- Bi2SSn2Te4 (space group R3m), with the lattice vectors of Ge2Bi2STe4: HSE (remark: doubtful: the gap is so narrow that the bands may be crossed or inverted) calculated minimum vertical band gap 0.544 eV
- F2Zn (space group P42/mnm), with the lattice vectors of MgF2: HSE06@PBE calculated minimum vertical band gap 6.219 eV; vs experiment: unstrained F2Zn (P42/mnm): band gap = 7.0 eV